DFT results

formula  space group  system  method  remark  result  experimental value
BiSb3Se6  R3m  -  HSE  -  calculated band gap 0.67 eV  -
Fe2TiO5  C2/c  -  r²SCAN+U  -  bulk modulus 205 GPa  -
ErIn(BO3)2  R-3  -  r²SCAN  -  bulk modulus 166 GPa  -
chalcopyrite silver gallium selenide  -  -  HSE06+D3  -  energy of formation -0.53 eV per atom  formation enthalpy -239.4 kJ/mol (298 K, EMF)
cubic spinel cobalt ferrite  -  gap: HSE06, wavelength: 589, thickness: 500  an independent-particle absorption spectrum (r²SCAN+U, shifted to HSE06's gap)  -  calculated height of the onset of absorption above the band gap 1.10 eV; refractive index at 589 nm 2.36; birefringence at 589 nm 0.000  refractive index 2.48 (at 589 nm)
SiSe2 (silicon diselenide)  I-42d  -  r²SCAN+rVV10  -  bulk modulus 28 GPa  -
CaPd4Sb2  P42/mnm  (100) slab, slab: large  RPBE  -  adsorption energy of O by RPBE 0.15 eV  -
ilmenite magnesium metastannate  -  -  HSE  -  net moment 0.00 μB per atom  -
TaSi15C16  Cm  -  r²SCAN  -  energy of formation -0.20 eV per atom  -
Cu2CdSnTe3S  Cm  ion: Cu, by: vacancy, directions: 1  r²SCAN+rVV10 (on a learned potential's structures, which DFT didn't relax again where its forces were small, with any size correction from that potential's own relaxations)  -  migration barrier for Cu by vacancies along the easiest path 1.04 eV  -
ThCu3  Cmcm  -  r²SCAN  -  net moment 0.00 μB per atom  -
BeGa2GeN4  I-42m  -  HSE  -  calculated band gap 3.85 eV  -
Sn(SCN)F  Pnma  interstitial Cs  the study of a defect (r²SCAN+rVV10, against HSE06's band edges, with one trapped carrier's self-interaction removed)  -  defect's formation energy in mid-gap, under the growth that favours it 2.38 eV; interstitial's formation energy in mid-gap, from its element -0.99 eV  -
DyZnAsO  P4/nmm  -  r²SCAN  4f moments left out  net moment 0.00 μB per atom  -
MnNiSi  Pnma  -  r²SCAN  -  density 6.55 g/cm³; energy above competing phases -71 meV/atom; cohesive energy 4.70 eV/atom; states at Fermi level 0.25 per eV per atom  -
RbPbAsO4  Pnma  -  r²SCAN  -  volume 17.6 Å³ per atom  -
BaMg8Al4  I4/mmm  interstitial O  r²SCAN  -  binding energy of one added O atom 5.06 eV; volume that one added O atom takes up -3.6 Å³; change of the cell's net moment with one O atom added 0.00 μB  -
K4SrU3O12  Im-3m  -  HSE  -  calculated band gap 4.00 eV  -
Sc3Cu3Sb4  I-43d  -  HSE  -  calculated band gap 0.56 eV  -
BiGaO3  Pcca  -  r²SCAN, Reuss's bound at 300 K  -  Reuss bulk modulus at 300 K by r2SCAN 85.9 GPa  -
AgCd2InS4  Pmn21  -  HSE  -  calculated least direct gap 1.89 eV; calculated band gap with spin-orbit coupling 1.89 eV  -
Nd8Cr7RuO24  P-1  -  r²SCAN+U  -  energy of formation -3.06 eV per atom  -
orthorhombic calcium titanate  Pnma  -  HSE  -  calculated band gap 3.93 eV  band gap 3.5 eV (approximate value)
Ti4Zn3Ga  Pmmm  treated as non-magnetic  r²SCAN  -  energy of formation -0.31 eV per atom  -